Fm-3m VN(100) on F-43m InP(110), fit 2 by r2SCAN+rVV10 with HSE06 band edges (remark: this method failed a lab check: a barrier's change between two metals on one substrate) -> n-type Schottky barrier height 0.490 eV, p-type Schottky barrier height 0.892 eV
TaN(100) [Fm-3m]/RbAlF4(001) [P4/mbm] Schottky contact by r2SCAN+rVV10 with HSE06 band edges (remark: this method failed a lab check: a barrier's change between two metals on one substrate) -> n-type Schottky barrier height 4.56 eV, p-type Schottky barrier height 5.10 eV
In(001)/ZrS2 monolayer by r2SCAN+rVV10 with HSE06 band edges (remark: this method failed a lab check: a barrier's change between two contacts, against spectra) -> n-type Schottky barrier height 0.315 eV, p-type Schottky barrier height 1.67 eV
TaAs2(10-1) [C2/m]/ScPtSb(110) [F-43m] Schottky contact by r2SCAN+rVV10 with HSE06 band edges (remark: this method failed a lab check: a barrier's change between two metals on one substrate) -> n-type Schottky barrier height 0.735 eV, p-type Schottky barrier height 0.0418 eV
La(0001) [P6_3/mmc]/C(111) [Fd-3m] Schottky contact by r2SCAN+rVV10 with HSE06 band edges (remark: this method failed a lab check: a barrier's change between two metals on one substrate) -> n-type Schottky barrier height 4.07 eV, p-type Schottky barrier height 1.23 eV
BAs(110)–CoSi2 interface by r2SCAN with HSE06 band edges (remark: this method failed a lab check: a barrier's change between two contacts on one III–V crystal; this method failed a lab check: a barrier's change between two nitrides or other such compounds on Si or Ge) -> n-type Schottky barrier height 1.44 eV, p-type Schottky barrier height 0.324 eV
Mo5Si3(110) [I4/mcm]/GaAsO4(01-12) [P3_121] Schottky contact by r2SCAN+rVV10 with HSE06 band edges (remark: this method failed a lab check: a barrier's change between two metals on one substrate) -> n-type Schottky barrier height 0.711 eV, p-type Schottky barrier height 4.60 eV
Ca(110) [Fm-3m]/Ca3SnO(110) [Pm-3m] Schottky contact by r2SCAN+rVV10 with HSE06 band edges (remark: this method failed a lab check: a barrier's change between two metals on one substrate) -> n-type Schottky barrier height 0.153 eV, p-type Schottky barrier height 0.0880 eV